Na2Te, (110) film, about 8 Å thick, with Ag for the outermost Na | HSE06@PBE | theoretical E_gap 0.95 eV
corundum-type In2O3 (space group R-3c) | PBE+D3 (remark: doubtful: it includes the strain energy of another functional's geometry) | formation energy -1.54 eV/atom [measured: formation enthalpy = -925.92 kJ/mol (α, 298 K)]
SbVSe4 (space group P2/m), sheet, 2 layers | LDA (remark: doubtful: the cells may differ in a second way, such as a distortion that only some of them made, so their differences needn't come from the stated change) | total magnetic moment per atom 0.00 μ_B/atom
KMnFeAs2 (space group Cmme), (110) surface, 4.9 Å film | PBEsol | total magnetic moment per atom 0.91 μ_B/atom
Mg5ZnO6 (space group C2/m), (100) surface, 6.4 Å film | PBEsol | electron affinity 2.31 eV
Hf5CN4 (space group R-3m, No. 166), neutral B at an interstitial site, 30-atom cell, from the pure elements | PET-OMAD-S (machine-learned potential) | defect formation enthalpy ΔHf 4.38 eV
2H-molybdenum(IV) sulfide (space group P63/mmc, No. 194), Re-on-Mo substitution, 1 in 8 | SevenNet-l3i5 (machine-learned potential) (remark: doubtful: it includes the strain energy of another functional's geometry) | substitutional energy 1.42 eV
Ti3GaAl2 (001) (space group P2/m, No. 10), 13.9 Å film | LDA (remark: doubtful: it includes the strain energy of another functional's geometry) | specific surface energy 1.97 J/m²